an adsorbed Co monomer on Au(111) stretched biaxially by 1.5% was studied in transition-state theory on r2SCAN+rVV10 (remark: not checked against measurements; the prefactor is assumed, and may be tenfold off), where its site-exchange rate per path with a top-layer atom, 25 °C equals 20 s⁻¹, its site-exchange rate per path with a top-layer atom, 100 °C equals 3600 s⁻¹, its site-exchange rate per path with a top-layer atom, 250 °C equals 1.3e+06 s⁻¹ and its site-exchange rate per path with a top-layer atom, 400 °C equals 3.5e+07 s⁻¹. Within transition-state theory on r2SCAN+rVV10, an isolated Al adatom on Al(111) with in-surface Ir at a concentration of 1/4 ML (remark: not checked against measurements; a lower route may have been missed; a lower site may have been missed; the adatom is metastable, as it's lower once it enters or rearranges the surface; the added element's arrangement is assumed; only a scale, as the barrier is under 3 kT) is found to have a site-exchange rate per path with a top-layer atom, 250 °C of 2.5e+11 s⁻¹ and a site-exchange rate per path with a top-layer atom, 400 °C of 4.1e+11 s⁻¹. Within transition-state theory on PBEsol with r2SCAN+rVV10's prefactor, a single gold atom on the (0001) face of zinc (remark: the same calculation in r2SCAN+rVV10 missed its lab check on barriers; the prefactor is assumed, and may be tenfold off) is found to have a site-exchange rate per path with a top-layer atom, 25 °C of 44 s⁻¹, a site-exchange rate per path with a top-layer atom, 100 °C of 5500 s⁻¹, a site-exchange rate per path with a top-layer atom, 250 °C of 1.4e+06 s⁻¹ and a site-exchange rate per path with a top-layer atom, 400 °C of 2.9e+07 s⁻¹. a single W adatom on Cu(111) with 0.25 ML Ag substituted into the top layer was studied in transition-state theory on PBEsol with r2SCAN+rVV10's prefactor (remark: not checked against measurements; the added element's arrangement is assumed; the prefactor is assumed, and may be tenfold off), where its site-exchange rate per path with a top-layer atom, 25 °C equals 0.14 s⁻¹, its site-exchange rate per path with a top-layer atom, 100 °C equals 62 s⁻¹, its site-exchange rate per path with a top-layer atom, 250 °C equals 63000 s⁻¹ and its site-exchange rate per path with a top-layer atom, 400 °C equals 2.9e+06 s⁻¹. Within transition-state theory on r2SCAN+rVV10 with PBEsol's prefactor, a single germanium atom on the (110) face of rhodium (remark: this method missed its lab check on barriers; the slab's magnetism may be an artefact; the prefactor is assumed, and may be tenfold off) is found to have a site-exchange rate per path with a top-layer atom, 25 °C of 0.51 s⁻¹, a site-exchange rate per path with a top-layer atom, 100 °C of 170 s⁻¹, a site-exchange rate per path with a top-layer atom, 250 °C of 130000 s⁻¹ and a site-exchange rate per path with a top-layer atom, 400 °C of 5.1e+06 s⁻¹.